{"formula": "HfO2 with the monoclinic P21/c structure and dual cation substitution by Y (12.5%) and Ta (12.5%)", "case": "fully relaxed, single Hf24Y4Ta4O64 SQS", "xc": "r2SCAN+rVV10", "O effective coordination number": 3.4, "mean interatomic distance from O to its bonded neighbors [Å]": 2.125}
{"formula": "w-Zn0.67Mg0.33O with 2.08% Ge and 2.08% compensating vacancies on the cation sublattice", "case": "fully relaxed, single Zn30Mg16GeO48 SQS", "xc": "r2SCAN+rVV10", "O effective coordination number": 3.9, "mean interatomic distance from O to its bonded neighbors [Å]": 1.958}
{"formula": "P42/nmc HfO2 containing 6.25 cation% Al, 6.25 cation% Y and compensating vacancies on 3.12% of O sites", "case": "fully relaxed, single Hf28Al2Y2O62 SQS", "xc": "r2SCAN+rVV10", "remark": "the tetragonal cell is distorted, and is tetragonal only on average", "O effective coordination number": 3.3, "mean interatomic distance from O to its bonded neighbors [Å]": 2.113}
{"formula": "O-deficient, Ba-doped monoclinic Hf0.5Zr0.5O2 (P21/c), 3.12% of cation sites holding Ba and 1.56% of O sites empty for charge neutrality", "case": "-1% biaxial strain relative to the polar phase's (111) plane, lowest-energy orientation for this phase, one Zr16Hf15BaO63 SQS cell", "xc": "r2SCAN+rVV10", "remark": "the monoclinic phase is strongly distorted", "O effective coordination number": 3.1, "mean interatomic distance from O to its bonded neighbors [Å]": 2.122}
{"formula": "(Al, Ge)-codoped ZrO2 in the antipolar Pbca structure (6.25% and 3.12% cation substitution, respectively, with compensating vacancies at 1.56% of O sites)", "case": "fully relaxed, single Zr29Al2GeO63 SQS", "xc": "r2SCAN+rVV10", "O effective coordination number": 3.3, "mean interatomic distance from O to its bonded neighbors [Å]": 2.114}
{"formula": "Hf0.5Zr0.5O2:Gd (Pca2₁, 12.5% cation-site substitution, 3.12% of O sites vacant for charge balance)", "case": "(001) layer biaxially strained by -2%, one Hf14Zr14Gd4O62 quasirandom cell, no configurational averaging", "xc": "r2SCAN+rVV10", "O effective coordination number": 3.4, "mean interatomic distance from O to its bonded neighbors [Å]": 2.132}
{"formula": "(Al, Ce)-codoped HfO2 in the antipolar Pbca structure (6.25% and 3.12% cation substitution, respectively, with compensating vacancies at 1.56% of O sites)", "case": "fully relaxed, single Hf29Al2CeO63 SQS", "xc": "r2SCAN+rVV10", "O effective coordination number": 3.4, "mean interatomic distance from O to its bonded neighbors [Å]": 2.116}
{"formula": "monoclinic (P21/c) Hf0.5Zr0.5O2 with Ca on 3.12% of the cation sites and compensating vacancies on 1.56% of the O sites", "case": "clamped to the polar phase's (001) plane at -3% biaxial strain, in its own lowest orientation, one quasi-random Zr16Hf15CaO63 cell", "xc": "r2SCAN+rVV10", "O effective coordination number": 3.3, "mean interatomic distance from O to its bonded neighbors [Å]": 2.106}
{"formula": "P42/nmc-phase Hf0.75Zr0.25O2 whose cation sites are 6.25% La and whose O sites are 1.56% vacant, the vacancies compensating the dopant", "case": "fully relaxed, single Hf23Zr7La2O63 SQS", "xc": "r2SCAN+rVV10", "remark": "the tetragonal cell is distorted, and is tetragonal only on average; the atoms moved further after the cell was relaxed, which leaves some stress", "O effective coordination number": 3.3, "mean interatomic distance from O to its bonded neighbors [Å]": 2.148}
{"formula": "P42/nmc-phase Hf0.5Zr0.5O2 whose cation sites are 6.25% Gd and whose O sites are 1.56% vacant, the vacancies compensating the dopant", "case": "+1% biaxial strain relative to the polar phase's (001) plane, lowest-energy orientation for this phase, one Hf15Zr15Gd2O63 SQS cell", "xc": "r2SCAN+rVV10", "remark": "the tetragonal cell is distorted, and is tetragonal only on average", "O effective coordination number": 3.2, "mean interatomic distance from O to its bonded neighbors [Å]": 2.144}
{"formula": "P42/nmc-phase Hf0.5Zr0.5O2 whose cation sites are 6.25% Er and whose O sites are 1.56% vacant, the vacancies compensating the dopant", "case": "0% biaxial strain relative to the polar phase's (111) plane, lowest-energy orientation for this phase, one Hf15Zr15Er2O63 SQS cell", "xc": "r2SCAN+rVV10", "O effective coordination number": 3.4, "mean interatomic distance from O to its bonded neighbors [Å]": 2.156}
{"formula": "Hf0.5Zr0.5O2:Y (Pca2₁, 6.25% cation-site substitution, 1.56% of O sites vacant for charge balance)", "case": "-3% biaxial strain relative to the polar phase's (111) plane, lowest-energy orientation for this phase, one Hf15Zr15Y2O63 SQS cell", "xc": "r2SCAN+rVV10", "O effective coordination number": 3.4, "mean interatomic distance from O to its bonded neighbors [Å]": 2.119}